r²SCAN on HSE06 geometries predicts that O on N's site next to Zr on Al's site in wurtzite AlN [P63mc] (charge -1, spin 1/2, about Cs symmetry, nucleus: N with 4 Al at 1.89 to 1.92 Å, 3.51 Å from the atom with the most spin, mean of 2 alike) (remark: in a test radical the isotropic part was over 25% off the all-electron value) has a ¹⁴N Fermi contact hyperfine constant of 10.9 MHz and a ¹⁴N dipolar HFCC A_dip (A∥ = A_iso + 2A_dip) of 0.84 MHz.